Simulation summary

When Ta$_{2}$O$_{4}$S (#12) is calculated with SevenNet-0 (machine-learned potential) (remark: without LO-TO splitting), the top optical phonon is 925 cm⁻¹.
When a two-dimensional (2D) nanosheet of bismuth(III) sulfide (Bi$_{2}$S$_{3}$) (lattice fixed to that of Bi$_{2}$Se$_{3}$) is calculated with HSE06 hybrid DFT, the electron affinity is 5.6 eV.
We ran MACE-MPA-0 (machine-learned potential) on ZrSnO$_{4}$ (#65) (remark: without LO-TO splitting) and found that its top optical phonon is 711 cm⁻¹.
We ran rev-vdW-DF2 on indium monosulfide (InS) (#194) and found that its computed smallest direct gap is 0.547 eV. Experimentally, InS (β, orthorhombic) has a smallest direct gap of 2.58 eV.
We ran GGA-PBEsol on Fe$_{4}$CoPt$_{5}$ (#123) (uniaxial [100] strain of -0.75%) and found that its lattice constant c is 18.69 Å, its density is 15.72 g/cm³, its mean distance to the nearest neighbour is 2.648 Å, its shortest distance from Pt to its first shell of neighbours is 2.631 Å, its longest distance from Pt to its first shell of neighbours is 2.676 Å and its mean transverse strain is 0.187 %.
We ran r2SCAN+rVV10 on iron(II) telluride (FeTe) (#67) (+2.4% isotropic strain within the (001) plane) (remark: doubtful: so small a gap may close between the k-points) and found that its computed band gap is 0.0 eV.
We ran GGA-PBE on a sheet of GeSe (-3% biaxial strain in its plane) (remark: doubtful: the k-points may have missed a band edge, or a crossing of bands) and found that its ionization potential is 4.0 eV.
When ordered W$_{0.5}$Mo$_{0.5}$O$_{3}$ (#123) (under an applied pressure of 2.5 GPa) is calculated with r2SCAN meta-GGA, the change in volume is -1.005 %.
We ran optB88-vdW on TaWIr$_{2}$ (#123) and found that its volume is 16 Å³ per atom.
When cubic LAO (#221) (+1.6% (001) biaxial strain, out-of-plane dimension fixed) is calculated with PBEsol+D3(BJ) (remark: doubtful), the hole mass (harmonic mean over directions) is 0.882 m_e.
We ran DFT-LDA on PdSe$_{2}$O$_{5}$ (#15) (-1% isotropic strain within the (010) plane) and found that its computed band gap is 0.6 eV.
We ran EAM (force field) on L12 AuCu3 (Pm-3m) (+1% uniaxial strain along [001]) and found that its energy relative to the unstrained cell is 0.370 meV/atom and its uniaxial stress, positive in tension is 0.915 GPa.